Simulation summary

| formula | symmetry | method | remark | result |
|---|---|---|---|---|
| tetragonal Al2PdPtSr | #129 | r2SCAN | - | number of electrons in occupied 4d states per Pd atom 9.4; centre of gravity of the occupied Pd 4d states with respect to the Fermi energy -3.61 eV; number of electrons in occupied 5d states per Pt atom 9.2; centre of gravity of the occupied Pt 5d states with respect to the Fermi energy -3.74 eV; number of electrons in occupied 3p states per Al atom 2.2; centre of gravity of the occupied Al 3p states with respect to the Fermi energy -3.03 eV |
| BaAg2Ga6 | Immm | r2SCAN | - | DOS at EF 0.31 per eV per atom |
| CrRu | Cmmm | r2SCAN | - | DOS at EF 0.75 per eV per atom |
| cubic Fe4MoRh | #216 | r2SCAN | - | number of electrons in occupied 4d states per Mo atom 5.3; centre of gravity of the occupied Mo 4d states with respect to the Fermi energy -2.72 eV; number of electrons in occupied 3d states per Fe atom 6.7; centre of gravity of the occupied Fe 3d states with respect to the Fermi energy -2.61 eV; number of electrons in occupied 4d states per Rh atom 8.3; centre of gravity of the occupied Rh 4d states with respect to the Fermi energy -2.67 eV |
| cubic terbium nitride | #225 | r2SCAN shifted to the HSE06 gap | 4f levels left out | n(0) 3.13; high-frequency dielectric constant ε∞ 9.81; n(589 nm) 2.88; direct absorption edge (α = 1 μm⁻¹) 1.16 eV; calculated absorption onset relative to the band gap 0.37 eV; direct absorption edge (α = 10 μm⁻¹) 1.29 eV |
| cubic IrMnNbRu | #216 | r2SCAN | - | bare Drude plasma energy 3.22 eV; lowest-energy plasmon 14.05 eV; αs (opaque sample) 43 %; visible transmittance T_vis at a film thickness of 10 nm 11 %; average interband dielectric loss factor ε″ over the 800–2500 nm band 35 |
| rhombohedral HgP2 | #160 | HSE06 | - | calculated minimum vertical gap between the valence and conduction bands 1.05 eV; calculated band gap including spin-orbit coupling 0.67 eV; calculated SOC-corrected minimum direct gap 0.96 eV |
| NiPtGa4 | P4/mmm | r2SCAN | - | DOS at EF 0.37 per eV per atom |
| monoclinic MgNa2Te4Th | #10 | r2SCAN+rVV10 | - | mean Bader atomic volume of sodium 10.1 Å^3; mean Bader atomic volume of magnesium 7.2 Å^3; mean Bader atomic volume of thorium 23.6 Å^3; mean Bader atomic volume of tellurium 49.6 Å^3 |
| NiMn15O32 | R-3m | HSE06 | - | calculated energy band gap 3.00 eV |
| orthorhombic Ba3CrO6 | #36 | r2SCAN | - | E(VB) − E(VB−1) 0.21 eV |
| Rb2NaZnCl5 | Cmc21 | r2SCAN+rVV10 | - | nearest-neighbour bond length d(Zn–Cl) 2.23 angstrom; nearest-neighbour bond length d(Na–Cl) 2.68 angstrom; nearest-neighbour bond length d(Rb–Cl) 3.16 angstrom |
| Ba2CrMoO6 | I4/mmm | r2SCAN+U shifted to the HSE06 gap | - | n⊥c (λ = 589 nm) 2.54; refractive index n in the crystallographic c direction at λ = 589 nm 2.77 |
| tetragonal Ga2Ti3Zn | #123 | r2SCAN | - | 450 nm reflectance 49 %; 550 nm reflectance 48 %; 633 nm reflectance 49 %; 650 nm reflectance 49 % |
| tetragonal Al2MnTi5 | #139 | r2SCAN | - | L* 79; CIELAB a* 1; b* coordinate in CIELAB colour space 0.00; colour coordinate C* (CIELAB) 1 |
| trigonal FeNb2S4 | #164 | r2SCAN+rVV10 | metallic, and in good metals electrons carry most of the heat | ratio of bulk modulus to shear modulus 1.59; longitudinal sound velocity 5.07 km/s; transverse sound velocity 2.97 km/s; average acoustic velocity 3.29 km/s; Debye temp. 382 K; minimal lattice thermal conductivity (k_min) 0.93 W/(m·K) |
| tetragonal Ni2Pt | #141 | r2SCAN | - | abs(m_spin) on Ni (SOC) 0.94 μ_B; abs(m_spin) on Pt (SOC) 0.35 μ_B; total spin moment (SOC included) 2.09 μB per formula unit |
| FeHP2O7 | P21/c | r2SCAN+U | - | principal EFG component Vzz at the Fe site -5.04 ×10²¹ V/m²; EFG asymmetry parameter η at the Fe site 0.33; principal EFG component Vzz at the H site 3.47 ×10²¹ V/m²; EFG asymmetry parameter η at the H site 0.11; H quadrupolar coupling magnitude 0.240 MHz; highest nuclear quadrupole resonance frequency of hydrogen 0.186 MHz |
| monoclinic BiRh3Te5 | #10 | r2SCAN | - | calculated energy band gap 0.00 eV |
| HfZrPdAu | P4mm | r2SCAN | - | number of electrons in occupied 5d states per Au atom 9.6; centre of gravity of the occupied Au 5d states with respect to the Fermi energy -5.17 eV |
| triclinic BaCoLaNbO6 | #1 | r2SCAN+U | - | maximum sphere-projected spin moment 2.62 μ_B |
| orthorhombic Ca2FP | #59 | r2SCAN | - | ΔE_hull 23 meV per atom; cohesive energy 4.52 eV/atom; volumetric mass density 2.55 g/cc |
| triclinic CrN3Ra2 | #2 | r2SCAN | - | me* (DOS) 2.0 mₑ; Nc at 300 K 7e+19 cm^-3; gap to the next-higher conduction band 0.43 eV; effective mass of holes 6.3 mₑ; mdh* 9.0 mₑ; effective density of states at the valence band edge at 300 K 6.8e+20 cm^-3 |
| tetragonal Au4BaMg4 | #137 | r2SCAN | - | cell volume per atom 23.1 A^3/atom |
| monoclinic S4SnU | #12 | r2SCAN+rVV10 | - | number of electrons in occupied 3p states per S atom 4.3; centre of gravity of the occupied S 3p states with respect to the top of the valence band -2.62 eV |
| K3LiU2Se6 | C2/m | r2SCAN+rVV10 | - | number of electrons in occupied 3p states per K atom 6.0; centre of gravity of the occupied K 3p states with respect to the Fermi energy -14.36 eV; number of electrons in occupied 6d states per U atom 2.4; number of electrons in occupied 5f states per U atom 2.9; centre of gravity of the occupied U 5f states with respect to the Fermi energy -1.06 eV; number of electrons in occupied 4p states per Se atom 4.7 |
| NaBe2In3F8 | P-3m1 | r2SCAN+SOC | - | valence-band spin splitting 0.00 meV; valence-band spin-splitting coefficient α 0.00 eV Å; energy separation of the spin-split conduction bands 0.00 meV; coefficient α of the linear-in-k spin splitting in the conduction band 0.00 eV Å |
| tetragonal P2RhRuY | #119 | r2SCAN | - | average interband dielectric loss factor ε″ over the 800–2500 nm band 27 |
| orthorhombic CaGa4Se7 | #31 | r2SCAN+rVV10 | - | second-order elastic constant C44 10.1 GPa; second-order elastic constant C55 12.1 GPa; second-order elastic constant C66 11.9 GPa |
| rhombohedral Cs2O12RuU3 | #166 | r2SCAN | - | abs(m_spin) on Ru (SOC) 1.05 μ_B |
| beta-tridymite silica | #194 | r2SCAN | - | mean Bader atomic volume of silicon 2.6 Å^3; mean Bader atomic volume of oxygen 18.7 Å^3 |
| orthorhombic MnTaTi | #74 | r2SCAN | - | spectral width of the indefinite-permittivity range 0.00 eV; average interband dielectric loss factor ε″ over the 800–2500 nm band 42 |